First-principles data

We ran HSE06 on a Re_C center in CN4Si2 [#41] and found that its distance from the Re atom to its nearest neighbour, N (charge -3) is 1.74 Å and its displacement of the Re atom from the lattice site (charge -3) is 1.15 Å.